Computed values

[PET-OMat-S (machine-learned potential)] CoCrP2 (space group P21/m), (010) surface, 9.2 Å film: γ_surf = 1.8 J m⁻²
[HSE06+D3] Zr2SOH2Br2 (space group Pm): V/N = 17 Å³ per atom
[GW (G₀W₀@r2SCAN)] RbLiCl2 (space group Cmcm), neutral Cl-on-Li antisite, 48-atom cell: calculated energy gap between occupied and unoccupied states = 5.437 eV
[HSE06] HfVS2Se2, neutral vanadium vacancy in a sheet, 36 atoms/cell (remark: doubtful): workfunction = 6.0 eV
[HSE12s] tetragonal NbCu2 (space group No. 139), (101) slab, d_slab = 10.5 Å: calculated E_gap = 0.0 eV
[PET-OMat-S (machine-learned potential)] BaMg2AuZn (space group I4mm), (100) surface, 4.5 Å film: γ_surf = 0.6 J m⁻²
[r2SCAN+rVV10] trigonal Zr2Pd4ZnAl (space group No. 164): D(E) averaged from about 0.4 eV below to about 0.4 eV above E_F = 0.547 states/eV per atom
[HSE06] Au2AgCuIn2 (space group P-4m2), neutral H interstitial, 24-atom cell: D(E) averaged from about 0.4 eV below to about 0.4 eV above E_F = 0.313 states/eV per atom
[HSE06] hexagonal YSeF (space group No. 194), (11-20) slab, d_slab = 3.9 Å: calculated minimum direct band gap = 2.394 eV
[PBEsol] trigonal Pd6SnTe2 (space group No. 157): cell length a = 7.423 Å, lattice constant c = 3.251 Å
[r2SCAN+D4] KCuS (space group P63/mmc), neutral S-on-Cu antisite, 24-atom cell, from the pure elements: formation energy E_f = 0.9 eV
[HSE06] monoclinic ordered Ga0.625Al0.375P0.25As0.75 (space group No. 6), neutral aluminum vacancy (site 1 of 3), pure-element reservoirs, 32-atom supercell (remark: doubtful: it includes the strain energy of another functional's geometry): formation energy E_f = 4.7 eV